## 4H-carborundum, (O$_{C}$ + O$_{i}$) complex, 4H, charge state +1, S = 1/2, hexagonal C site, approximately Cs symmetry
PBEsol on HSE06 geometries results
remark: this charge is never the stable one
total carbon spin population: 0.24 electrons
total oxygen spin population: 0.11 electrons
total silicon spin population: 0.65 electrons